First-principles data

With DFT-HSE06, we obtain for the (001) surface plane of Na4FeO4 (space group P-1) (terminated by Na over O, from the bulk band edges) a valence band maximum below the vacuum level of 4.34 eV.